When RuNi2Ga (Fm-3m, cubic) (at 8 GPa) is calculated with DFT (PBEsol), the mean density of states in a window of roughly ±0.2 eV centred on EF is 1.420 states/eV per atom, the Fermi-surface average of vF is 1.525 10⁵ m/s, the spin polarization near the Fermi level is -43.33 % and the max. atomic spin moment ms is 0.613 μB.

We ran revPBE on Pd3HgC (Pm-3m, cubic) and found that its mean density of states in a window of roughly ±0.2 eV centred on EF is 0.707 states/eV per atom.

We ran DFT (PBEsol) on Zr2Ti2Si3Ge (Pm, monoclinic) (+1.5% shear strain between [100] and [001]) and found that its mean density of states in a window of roughly ±0.2 eV centred on EF is 0.288 states/eV per atom, its energy difference ΔE with respect to the unstrained lattice is 1.106 meV/atom and its shear stress τ is 1.430 GPa.

We ran optB88-vdW on rocksalt argentous fluoride (+2.4% uniaxial strain along [001]) (remark: doubtful) and found that its mean density of states in a window of roughly ±0.2 eV centred on EF is 0.133 states/eV per atom.